DFT results

r2SCAN on HSE06 geometries run on HfO2 (Pca21), La on Hf's site, charge 0, spin 1/2, about C1 symmetry, nucleus: Hf with 7 O at 2.03 to 2.27 Å, 4.01 Å from the atom with the most spin (remark: a lower, rearranged state exists; the electron may be partly the host's own; the isotropic part lacks core polarization) finished: isotropic ¹⁷⁷Hf hyperfine coupling a = 10.0 MHz, axial ¹⁷⁷Hf hyperfine coupling b (A∥ = a + 2b) = 5.01 MHz